When negative charge carriers (e⁻) in VLa3PbO8 (Cmcm) is calculated with r²SCAN + SOC, the Seebeck coefficient at 300 K (doping 1e+18 per cm³) is -734 μV/K, the Seebeck coefficient at 300 K (doping 1e+19 per cm³) is -536 μV/K, the Seebeck coefficient at 300 K (doping 1e+20 per cm³) is -338 μV/K and the Seebeck coefficient at 300 K (doping 1e+21 per cm³) is -149 μV/K. When negative charge carriers (e⁻) in ordered Hg0.25Cd0.75S (P-43m) is calculated with HSE06 + SOC, the Seebeck coefficient at 300 K (doping 1e+18 per cm³) is -250 μV/K, the Seebeck coefficient at 300 K (doping 1e+19 per cm³) is -92 μV/K and the Seebeck coefficient at 300 K (doping 1e+20 per cm³) is -25 μV/K. We ran r²SCAN + SOC on p-type carriers in kermesite (Sb2OS2) (P-1) and found that its Seebeck coefficient at 300 K (doping 1e+18 per cm³) is 566 μV/K, its Seebeck coefficient at 300 K (doping 1e+19 per cm³) is 368 μV/K, its Seebeck coefficient at 300 K (doping 1e+20 per cm³) is 175 μV/K and its Seebeck coefficient at 300 K (doping 1e+21 per cm³) is 28 μV/K. When negative charge carriers (e⁻) in AgCa2Si3 (Fmmm) is calculated with r²SCAN + SOC (remark: The undoped crystal's own electrons and holes change the coefficient by 10 μV/K or more up to 10²⁰ per cm³ at 300 K, up to 10²¹ at 600 K and up to 10²¹ at 900 K, and the second set's often at heavier doping and lower temperature too. Those values hang on the overlap, and on giving electrons and holes the same relaxation time. r2SCAN can close a real gap. HSE06 gives these bands no gap), the Seebeck coefficient at 300 K (doping 1e+18 per cm³) is -4 μV/K, the Seebeck coefficient at 300 K (doping 1e+19 per cm³) is -4 μV/K, the Seebeck coefficient at 300 K (doping 1e+20 per cm³) is -4 μV/K and the Seebeck coefficient at 300 K (doping 1e+21 per cm³) is -11 μV/K. We ran HSE06 + SOC on electrons in WMoS4 (Amm2) and found that its Seebeck coefficient at 300 K (doping 1e+18 per cm³) is -578 μV/K, its Seebeck coefficient at 300 K (doping 1e+19 per cm³) is -383 μV/K, its Seebeck coefficient at 300 K (doping 1e+20 per cm³) is -204 μV/K and its Seebeck coefficient at 300 K (doping 1e+21 per cm³) is -65 μV/K. When negative charge carriers (e⁻) in ScOCl (Pmmn) is calculated with r²SCAN + SOC, the Seebeck coefficient at 300 K (doping 1e+18 per cm³) is -649 μV/K, the Seebeck coefficient at 300 K (doping 1e+19 per cm³) is -451 μV/K, the Seebeck coefficient at 300 K (doping 1e+20 per cm³) is -256 μV/K and the Seebeck coefficient at 300 K (doping 1e+21 per cm³) is -108 μV/K. We ran HSE06 + SOC on negative charge carriers (e⁻) in CsAlN4H8 (P4/n) and found that its Seebeck coefficient at 300 K (doping 1e+18 per cm³) is -378 μV/K, its Seebeck coefficient at 300 K (doping 1e+19 per cm³) is -190 μV/K and its Seebeck coefficient at 300 K (doping 1e+20 per cm³) is -57 μV/K. When negative charge carriers (e⁻) in Mg3NF3 (Pm-3m) is calculated with HSE06 + SOC, the Seebeck coefficient at 300 K (doping 1e+18 per cm³) is -377 μV/K, the Seebeck coefficient at 300 K (doping 1e+19 per cm³) is -189 μV/K and the Seebeck coefficient at 300 K (doping 1e+20 per cm³) is -56 μV/K.